Simulation summary

At the PET-OMat-S+D3(BJ) (machine-learned potential) level, the (010) surface of AgGaTe2 [P21/c] (4.1 Å film) shows a surface energy of 0.4 J/m2.
According to r2SCAN, the (11-20) surface of Mg2Zn3S3Te2 [R3m] (6.1 Å film) has a surface energy of 0.4 J/m2.
According to LAK, the (110) facet of MgHN [Ama2] (d_slab = 8.8 Å) (remark: doubtful: it includes the strain energy of another functional's geometry) has a surface energy of 1.1 J/m2.
According to r2SCAN+D3(BJ)-ATM, the (11-20) facet of CaHgO2 [P6_3/mmc] (d_slab = 7.1 Å) has a surface energy of 0.8 J/m2.